Rb3Er(PO4)2 (space group P-3m1), (10-10) surface, ending in Rb (out of RbPO) over O, PO (out of RbPO) and 2 O, from the bulk band edges / HSE (remark: 4f levels left out) / electron affinity (EA) -0.8 eV